We ran r2SCAN on Co at an interstitial site in ScNiP (Pnma, orthorhombic) (remark: with one Ni atom pushed out of its site) and found that its relaxation volume of one Co interstitial is 14.2 Å³. When Co at an interstitial site in HfZr5N5 (C2/m, monoclinic) is calculated with r2SCAN (remark: with one N atom pushed out of its site), the relaxation volume of one Co interstitial is 10.8 Å³. When Co at an interstitial site in Hf2GaC (P63/mmc, hexagonal) is calculated with r2SCAN, the relaxation volume of one Co interstitial is 5.4 Å³ and the ΔM_tot of the cell on adding one Co atom is 1.56 μB. When Co at an interstitial site in ordered Cd0.8Zn0.2O (R3m, rhombohedral) is calculated with r2SCAN, the relaxation volume of one Co interstitial is 16.7 Å³ and the ΔM_tot of the cell on adding one Co atom is 3 μB. When Co at an interstitial site in chernovite-(Y) (yttrium arsenate) is calculated with r2SCAN, the relaxation volume of one Co interstitial is 14.6 Å³. When interstitial Co in Co8Ga (I4/mmm, tetragonal) is calculated with r2SCAN, the relaxation volume of one Co interstitial is 17.5 Å³ and the ΔM_tot of the cell on adding one Co atom is 2 μB. When Co at an interstitial site in Bi2Mg4O9 (P-3c1, trigonal) is calculated with r2SCAN, the relaxation volume of one Co interstitial is 14.2 Å³ and the ΔM_tot of the cell on adding one Co atom is 1.16 μB. We ran r2SCAN on Co at an interstitial site in SrNb8O14 (Pbam, orthorhombic) and found that its relaxation volume of one Co interstitial is 7.9 Å³ and its ΔM_tot of the cell on adding one Co atom is 2.22 μB. We ran r2SCAN on Co at an interstitial site in Ba2Y2O5 (C2/m, monoclinic) and found that its relaxation volume of one Co interstitial is 56.8 Å³ and its ΔM_tot of the cell on adding one Co atom is 1 μB. When interstitial Co in orthorhombic Fe3B (Pnma) is calculated with r2SCAN (remark: with one B atom pushed out of its site), the relaxation volume of one Co interstitial is 16.1 Å³. When Co at an interstitial site in Al2GeO5 (Pnnm, orthorhombic) is calculated with r2SCAN (remark: with one Ge atom pushed out of its site), the relaxation volume of one Co interstitial is 5.6 Å³. When Co at an interstitial site in La2ZnO4 (Pnma, orthorhombic) is calculated with r2SCAN, the relaxation volume of one Co interstitial is -1.0 Å³ and the ΔM_tot of the cell on adding one Co atom is 3 μB. When Co at an interstitial site in aluminum tantalate (AlTaO4) (C2/m, monoclinic) is calculated with r2SCAN, the relaxation volume of one Co interstitial is 5.9 Å³ and the ΔM_tot of the cell on adding one Co atom is 1 μB.